1. HNi3Si (space group Pm-3m, no. 221): DFT-r2SCAN net magnetization 0.00 μB per atom
2. Ba2PdSr(021) slab (space group Pnma, no. 62): DFT-r2SCAN electron work function 2.48 eV
3. P2S6Sn2 (space group R-3, no. 148): DFT-HSE06 computed band gap 2.09 eV
4. ordered Mg0.75Zn0.25O (space group Cm, no. 8), P_i: the study of a defect in DD-RSH-CAM (with r²SCAN's lattice and size correction) donor level below the CBM (DD-RSH-CAM) 2.06 eV, defect acceptor level above the VBM (DD-RSH-CAM) 4.62 eV, depth of the deepest CTL from the closest band edge (DD-RSH-CAM functional) 3.14 eV
5. LiO2Ta (space group P63/mmc, no. 194), neutral V_Ta: DFT-r2SCAN M_tot(with vacancy) − M_tot(pristine) 1 Bohr magnetons
6. B4DyIr6 (space group P6/mmm, no. 191): DFT-r2SCAN theoretical density 14.64 g cm⁻³, energy above the lowest-energy combination of other phases 33 meV atom⁻¹, electronic DOS g(EF) 0.23 per eV per atom
7. AuGe4Na3 (space group Pmmn, no. 59): DFT-HSE06 computed band gap 0.50 eV
8. Cu3Sc2Si (space group P63/mmc, no. 194): DFT-r2SCAN theoretical density 5.81 g cm⁻³, energy above the lowest-energy combination of other phases 8 meV atom⁻¹, cohesion energy 4.53 eV atom⁻¹, electronic DOS g(EF) 0.51 per eV per atom
9. Bi2Ge3O9 (space group P63/m, no. 176), Zn_Ge: the study of a defect (r²SCAN, against HSE06's band edges, with one trapped carrier's self-interaction removed) defect formation energy at mid-gap under the most favorable growth conditions 1.49 eV, ΔHf of the defect at EF = E_VBM + Eg/2 on its energetically preferred site, in its most favorable growth limit 1.49 eV
10. GaGeMo(10-10) slab (space group P3212, no. 153): DFT-r2SCAN E_surf 1.73 J m-2
11. N2Ti3(01-15) slab (space group R-3c, no. 167): DFT-r2SCAN E_surf 2.60 J m-2
12. AgBe7Mg8P32Si16 (space group I-4, no. 82): DFT-r2SCAN G 47 GPa, elastic modulus 120 GPa
13. Ti6NbRh5 (space group Immm), (011) surface: DFT-r2SCAN electron work function 3.59 eV
14. Fe2Ir (space group Cmcm): DFT-r2SCAN particle elongation (Gibbs–Wulff construction) 1.03, ECS flatness 1.081, relative area of the most exposed facet family in the Wulff construction 32 %, Wulff-shape surface energy Σγ_hkl A_hkl/ΣA_hkl 2.49 J m-2, energy of formation of a 5 nm nanocrystal 0.098 eV atom⁻¹, sphericity Ψ of the equilibrium particle shape 0.96
15. DyEr6S8 (space group Fm-3m), (100) surface: DFT-r2SCAN molecular H2 adsorption energy (DFT, r2SCAN) -0.15 eV
16. ordered AgInSe1.5S0.5 (space group C2, no. 5), O_i: the study of a defect in HSE06 (with r²SCAN+rVV10's lattice and size correction) donor ionisation energy EC − ED calculated with HSE06 1.02 eV, HSE06 ionization energy of the deepest defect level, measured from the nearer band edge 0.12 eV